Formula	Method	Remark	Result
amorphous Sn52In24Mg24 oxide	r2SCAN+rVV10	a learned potential made the glass	mass density ρ_m 6.065 g/cc; modulus of elasticity 121.806 GPa; mean cation coordination number 5.637; average bond length 2.084 Å; formation energy E_f -1.972 eV atom⁻¹
amorphous Cu56Y21Si15Al8	r²SCAN	a learned potential made the glass	dens. 6.23 g/cc
a-Sb–Te (48 at.% Sb and 52 at.% Te)	r2SCAN+rVV10	a learned potential made the glass	mass density ρ_m 5.862 g/cc; modulus of elasticity 21.209 GPa; average atomic coordination 2.748; average bond length 2.902 Å; formation energy E_f 0.025 eV atom⁻¹
a-Si-La-O-N (cation ratio Si:La = 65:35, N/(N+O) = 0.55)	r2SCAN+rVV10	a learned potential made the glass	dens. 4.40 g/cc
a-Ge–Si–Se (40 at.% Ge, 27 at.% Si and 33 at.% Se)	r2SCAN+rVV10	a learned potential made the glass	mass density ρ_m 4.228 g/cc; modulus of elasticity 55.169 GPa; average atomic coordination 3.333; average bond length 2.410 Å; formation energy E_f -0.047 eV atom⁻¹
a-As–Te (16 at.% As and 84 at.% Te)	r2SCAN+rVV10	a learned potential made the glass	mass density ρ_m 5.627 g/cc; modulus of elasticity 18.021 GPa; average atomic coordination 2.347; average bond length 2.777 Å; formation energy E_f 0.126 eV atom⁻¹
a-In-Sn-Zn-O (cation ratio In:Sn:Zn = 64:31:5)	r2SCAN+rVV10	a learned potential made the glass	mass density ρ_m 6.737 g/cc; modulus of elasticity 106.682 GPa; mean cation coordination number 5.698; average bond length 2.127 Å; formation energy E_f -1.762 eV atom⁻¹
amorphous indium zinc germanium oxide (Zn/(In+Zn+Ge) = 0.13, Ge/(In+Zn+Ge) = 0.1)	r2SCAN+rVV10	a learned potential made the glass	dens. 6.49 g/cc
a-AlHfLaOx (Al:Hf:La = 47:36:17)	r2SCAN+rVV10	a learned potential made the glass	dens. 6.20 g/cc
Fe–Co–B metallic glass (50 at.% Fe, 24 at.% Co and 26 at.% B)	r²SCAN	a learned potential made the glass	dens. 7.54 g/cc
a-Si-Al-Sc-O-N (cation ratio Si:Al:Sc = 53:32:15, N/(N+O) = 0.2)	a learned potential	-	ρ_mass 2.802 g/cc; number density (ρ_N) 79.478 atoms/nm³; mean cation coordination number 4.358
a-ZnSnGaOx (Zn:Sn:Ga = 64:26:10)	r2SCAN+rVV10	a learned potential made the glass	mass density ρ_m 5.943 g/cc; modulus of elasticity 110.078 GPa; mean cation coordination number 4.733; average bond length 2.010 Å; formation energy E_f -1.677 eV atom⁻¹
amorphous Si36La14Te50 oxide	r2SCAN+rVV10	a learned potential made the glass	dens. 4.62 g/cc
a-Sn–Ge–Se–S (7 at.% Sn, 25 at.% Ge, 41 at.% Se and 27 at.% S)	r2SCAN+rVV10	a learned potential made the glass	mass density ρ_m 3.798 g/cc; modulus of elasticity 15.277 GPa; average atomic coordination 2.640; average bond length 2.364 Å; formation energy E_f -0.240 eV atom⁻¹
a-As–Se–S (45 at.% As, 21 at.% Se and 34 at.% S)	r2SCAN+rVV10	a learned potential made the glass	mass density ρ_m 3.664 g/cc; modulus of elasticity 14.880 GPa; average atomic coordination 2.440; average bond length 2.353 Å; formation energy E_f -0.049 eV atom⁻¹
amorphous As40Ge11Te49	r2SCAN+rVV10	a learned potential made the glass	dens. 5.27 g/cc
a-AlBSiOx (Al:B:Si = 54:26:20)	r2SCAN+rVV10	a learned potential made the glass	dens. 2.59 g/cc
a-SiLaAlOx (Si:La:Al = 40:37:23)	r2SCAN+rVV10	a learned potential made the glass	mass density ρ_m 4.253 g/cc; modulus of elasticity 84.712 GPa; mean cation coordination number 5.295; average bond length 2.113 Å; formation energy E_f -3.358 eV atom⁻¹
a-Si-Al-O-N (cation ratio Si:Al = 74:26, N/(N+O) = 0.08)	r2SCAN+rVV10	a learned potential made the glass	dens. 2.39 g/cc
a-Mg-Si-Ti-O-N (cation ratio Mg:Si:Ti = 49:45:6, N/(N+O) = 0.29)	a learned potential	-	ρ_mass 2.849 g/cc; number density (ρ_N) 83.299 atoms/nm³; mean cation coordination number 4.460
a-(In₀.₇₃Ga₀.₂₇)₂O₃	r2SCAN+rVV10	a learned potential made the glass	mass density ρ_m 6.431 g/cc; modulus of elasticity 102.236 GPa; mean cation coordination number 5.275; average bond length 2.089 Å; formation energy E_f -1.827 eV atom⁻¹
a-SiLaZrOx (Si:La:Zr = 39:31:30)	r2SCAN+rVV10	a learned potential made the glass	dens. 4.63 g/cc
a-Ge–Sb–Te–Se (34 at.% Ge, 13 at.% Sb, 23 at.% Te and 30 at.% Se)	r2SCAN+rVV10	a learned potential made the glass	dens. 5.17 g/cc
a-P–Te–Se (9 at.% P, 65 at.% Te and 26 at.% Se)	r2SCAN+rVV10	a learned potential made the glass	mass density ρ_m 5.195 g/cc; modulus of elasticity 18.164 GPa; average atomic coordination 2.243; average bond length 2.657 Å; formation energy E_f 0.100 eV atom⁻¹
a-Ge–Sb–Se (31 at.% Ge, 33 at.% Sb and 36 at.% Se)	r2SCAN+rVV10	a learned potential made the glass	dens. 5.31 g/cc
CrAlC metallic glass (atomic ratio Cr:Al:C = 50:25:25)	r²SCAN	a learned potential made the glass	dens. 5.39 g/cc
a-GeSe (atomic ratio Ge:Se = 30:70)	a learned potential	-	ρ_mass 3.898 g/cc; number density (ρ_N) 30.459 atoms/nm³; average coordination number Z 2.604
amorphous niobium tantalum oxide (Ta/(Nb+Ta) = 0.49)	r2SCAN+rVV10	a learned potential made the glass	mass density ρ_m 5.735 g/cc; modulus of elasticity 81.560 GPa; mean cation coordination number 5.649; average bond length 1.959 Å; formation energy E_f -2.922 eV atom⁻¹
amorphous Fe69B26Ta5	r²SCAN	a learned potential made the glass	mass density ρ_m 8.054 g/cc; average atomic coordination 12.035; average bond length 2.461 Å; formation energy E_f -0.017 eV atom⁻¹
TiAl metallic glass (atomic ratio Ti:Al = 50:50)	r²SCAN	a learned potential made the glass; some cells are partly ordered	dens. 3.75 g/cc
amorphous Si46Y28Al26 oxynitride with 12% N	a learned potential	-	ρ_mass 3.421 g/cc; number density (ρ_N) 76.880 atoms/nm³; mean cation coordination number 4.813
amorphous Ge26Te67Se7	r2SCAN+rVV10	a learned potential made the glass	dens. 5.36 g/cc